## AlCl3I(ads) on Al-terminated CuAl2(001), θ phase
rev-vdW-DF2 results
remark: some starts fell apart, so it may be short-lived
adsorbate-induced work function change, one adsorbate per 1.46 nm²: 0.82 eV
largest harmonic frequency of the adsorbed species: 495 cm⁻¹

## Ti(0001) with adsorbed CH<sub>4</sub> and no other surface species or termination layer, intact molecule, surface coverage 0.84 nm^-2
r2SCAN+rVV10 results
remark: the slab's magnetism is unchecked; the slab's magnetism is probably much exaggerated
adsorbate-induced work function change: -0.14 eV
adsorbate spin magnetic moment from Hirshfeld partitioning (absolute value): 0.16 Bohr magnetons